Computed values

Compound & Space group & System & Theory & Remark & Total magnetization of the cell [μ_B] & Maximum site-projected spin moment [μ_B] \\
\hline
Cd2Sn2GeO8 & P-1 & vanadium substitutional on Sn, 1 of 4 replaced & WC & - & 0.926 & 0.910 \\
Hf3N2O3 & Cmcm & C substituting for N, 12.5% C & PBE0+D3(BJ) & doubtful & 1 & 0.458 \\
Sc2AlN3 & P21/m & Zn substitutional on Al (Zn_Al), 1 of 4 replaced & DFT (LDA) & doubtful & 0.110 & 0.019 \\
TiSiC2 & P1 & neutral missing C atom (V_C) (site 7 of 8), calculated in a cell of 48 atoms & DFT (PBE) & doubtful: the moment doesn't fit the electron count, so bands are partly filled on this k-mesh & 1.376 & 0.121 \\